* a 2-atom Rh cluster on α-cristobalite SiO2(101) with 2.4 OSiMe3 and 2.4 OH per nm², unreacted with the surface: HSE06+D3(BJ)//r2SCAN+rVV10 (remark: the same calculation in r2SCAN+rVV10 missed its lab check; may include a change of the surface itself; an atom lies within the surface; the two forms lie at unlike depths, so it's no preference of shape; rests on an intact structure that is metastable against reacting with the surface) energy of the heaped or upright form relative to the flat-lying form 0.88 eV
* Mn_4 cluster on the clean wurtzite ZnO(10-10) surface, no chemical reaction with the support: HSE06+D3(BJ)//r2SCAN+rVV10 (remark: the same calculation in r2SCAN+rVV10 missed its lab check; rests on an intact structure that is metastable against reacting with the surface; the program warned about an electronic state; the flat form isn't level) energy of the heaped or upright form relative to the flat-lying form -0.09 eV
* 4-atom platinum cluster on the (111) surface of rhodium, no chemical reaction with the support: RPBE (remark: the same calculation in r2SCAN+rVV10 missed its lab check; a larger cell may hold a lower, longer shape) energy of the heaped or upright form relative to the flat-lying form 0.78 eV
* aluminum cluster (n = 3) on a bare RuO₂(110) substrate, no chemical reaction with the support: r2SCAN+rVV10 (remark: this method missed its lab check; rests on an intact structure that is metastable against reacting with the surface; the slab's magnetism may be an artefact) energy of the heaped or upright form relative to the flat-lying form 1.57 eV